Computed values

PET-OMAD-S (machine-learned potential) run on hexagonal Sn2GeC in No. 187 finished: lowest zone-center optical phonon frequency (negative if imaginary) = 18.21 cm^-1